First-principles data

According to PBE, TaNbW₂S₈ (Cmmm, #65) (+4.5% shear, axes [001] and [100]) has a calculated band gap of 0.00 eV.
At the HSE06@PBE level, Sr₂BiTaO₆ (Pmm2, #25) (constrained to the Ba₂BiTaO₆ lattice) shows a calculated band gap of 2.87 eV.
At the HSE06@PBE level, niobium oxytrichloride (NbOCl₃) (P4̄2₁m, #113) (uniaxial [100] strain of +2.4%) shows a calculated band gap of 4.52 eV.
According to r2SCAN, Mg₂OsH₆ (Fm3̄m, #225) (+3% (111) biaxial strain, out-of-plane dimension fixed) has a calculated band gap of 3.68 eV.